{"formula": "hexagonal AlB₂(112̄0) surface", "sg": "P6/mmm, no. 191", "case": "6.0 Å thick layer", "xc": "DFT (PBE)", "density of states within about 0.2 eV of the Fermi level [states/eV per atom]": 0.235}
{"formula": "rhombohedral VScC₂(112̄0) surface", "sg": "R3̄m, no. 166", "case": "6.1 Å thick layer", "xc": "DFT (PBE)", "density of states within about 0.2 eV of the Fermi level [states/eV per atom]": 0.251}
{"formula": "tetragonal Rb₂TeBr₅Cl", "sg": "I4mm, no. 107", "xc": "MACE-MPA-0 (machine-learned potential)", "volume [Å³/atom]": 38}
{"formula": "trigonal SiWN₂", "sg": "P3m1, no. 156", "xc": "DFT (PBE)", "volume [Å³/atom]": 11}
{"formula": "orthorhombic NbTiGe₂", "sg": "Cmmm, no. 65", "xc": "DFT (PBEsol)", "volume [Å³/atom]": 16}
{"formula": "tetragonal GaAlCdS₄", "sg": "I4̄, no. 82", "xc": "PW91", "remark": "doubtful: it includes the strain energy of another functional's geometry", "formation energy [eV/atom]": -0.9}
{"formula": "monoclinic GaInSc₃N₅", "sg": "Cm, no. 8", "case": "neutral interstitial N, simulation box of 30 atoms", "xc": "DFT (PBEsol)", "largest shift of a host atom [Å]": 0.697}
{"formula": "ScFeRh", "sg": "Imma", "xc": "MS2", "density of states within about 0.4 eV of the Fermi level [states/eV per atom]": 0.741, "spin polarisation near the Fermi level [%]": -7.18, "largest spin moment on one atom [μB]": 2.450}